Calculated properties

Sb3Te2Se2 in C2/m, (010) surface, 10.7 Å film
functional: r²SCAN
mean density of states in a window of roughly ±0.2 eV centred on E_F: 0.267 states/eV per atom

Ta2VFe in P4/mmm
functional: GGA-PBEsol
mean density of states in a window of roughly ±0.4 eV centred on E_F: 0.795 states/eV per atom
spin polarization P close to the Fermi level: 8.28 %
largest local spin magnetic moment μ_spin: 0.484 μB

Pd2AuAg2In2 in C2/m, no. 12
functional: r²SCAN
mean atomic volume: 18 Å³/atom

NbSe2 in P6_3/mmc, no. 194, substitutional silicon impurity at the selenium site (SiSe) (site 2 of 2), 1 in 32
functional: r2SCAN+D3(BJ)
remark: doubtful
ΔE_sub: 2.6 eV

zinc-blende GaAs in F-43m
functional: DSH
calculated maximum gap around the Fermi energy: 1.689 eV
calculated energy gap between occupied and unoccupied states: 1.689 eV
measured: band gap 1.42 eV (298 K, direct)

La2Rh2Zn in C2/c, no. 15
functional: r²SCAN
unit-cell edge length a: 10.21 Å
unit-cell edge length b: 5.568 Å
cell parameter along the c axis: 8.188 Å
ρ: 8.289 g/cc
average nearest-neighbour interatomic distance: 2.717 Å
β (conventional cell): 109.1 degrees

ZrCuGa(11-20) surface in P-6m2, no. 187, 8.3 Å film
functional: HSE
remark: doubtful: the cells may differ in a second way, such as a distortion that only some of them made, so their differences needn't come from the stated change
work function: 4.3 eV

NaH3N2C2O3 in P2_1/m, no. 11, substitutional arsenic impurity at the oxygen site (AsO) (site 1 of 3), 1 in 12
functional: r2SCAN+D4
ΔE_sub: 4.0 eV

CsRbGd2Se4 in P2/m, no. 10
functional: r²SCAN
mean atomic volume: 32 Å³/atom

Sr2Cu2CoO2S2(100) surface in I4/mmm, no. 139, 5.7 Å film
functional: HSE12
remark: doubtful
calculated band gap: 1.3 eV

In4SiCS2 in I-42m, no. 121
functional: HSE
θ_D from the mean sound velocity: 299.8 K

Ca2PdCuP2 in P-6m2, no. 187, neutral vacancy on the calcium sublattice (VCa), 24-atom cell
functional: r2SCAN+D3(BJ)
mean density of states in a window of roughly ±0.4 eV centred on E_F: 0.424 states/eV per atom

SeS in P2_12_12_1, no. 19
functional: HSE06+D3(BJ)
calculated maximum gap around the Fermi energy: 2.091 eV
calculated energy gap between occupied and unoccupied states: 2.091 eV

Mg3Be3NiO8 in C2/m
functional: SCAN
ΔE_f: -2.4 eV per atom

ZrAgZn2 in P4/mmm, no. 123, neutral zirconium-on-silver antisite defect (ZrAg), 32-atom cell, from the pure elements
functional: r2SCAN+D3(BJ)-ATM
E_form: 0.1 eV

Co5Ni3Si4 in Pm, no. 6, substitutional arsenic impurity at the silicon site (AsSi) (site 4 of 4), 1 in 8
functional: MACE-MPA-0 (machine-learned potential)
ΔE_sub: 1.0 eV